Calculated properties

Ti2NbO6 (P42/mnm)
functional: r²SCAN
shear elastic modulus: 107 GPa
Young's modulus of elasticity: 277 GPa

triclinic Sr2Ge3O8 (P-1)
functional: r2SCAN+rVV10
crystallographic density D_x: 5.22 g/cc
cohesive energy E_c: 5.39 eV/atom